Computed values

## InGaZnO4 in a low-density amorphous state at 5.24 g/cm³, O atom (bonded to 2 Ga and 1 Zn at 1.83 to 2.04 Å), defect-free, melt-quenched sample 6
HSE06 on r2SCAN geometries results
remark: such values missed their lab check; a learned potential made the glass
¹⁷O C_Q: 5.37 MHz